{"compound": "Si vacancy with added 2 H near the interface of Si2N2O on Si(001)", "system": "Si side of interface 1, d = 3.5 Å", "method": "TASK", "remark": "one site in one model; shallow levels aren't counted; a broken-symmetry spin state", "stable charge with the Fermi level at the VBM of Si [e]": 1, "stable charge with the Fermi level at the CBM of Si [e]": -1}
{"compound": "H interstitial close to the Si(001)/SiO2 interface", "system": "interface 1, 1.2 Å deep in Si, 2 bonded Si neighbours when charged +1, 1 when charged -1", "method": "HISS", "remark": "one site in one model; shallow levels aren't counted", "stable charge with the Fermi level at the VBM of Si [e]": 1, "stable charge with the Fermi level at the CBM of Si [e]": -1}
{"compound": "a Si vacancy with added 3 H near the interface of Si4O5N2 on Si(001)", "system": "3.4 Å into the Si from interface 1", "method": "HSE06", "remark": "one site in one model; shallow levels aren't counted", "stable charge with the Fermi level at the VBM of Si [e]": 1, "stable charge with the Fermi level at the CBM of Si [e]": -1}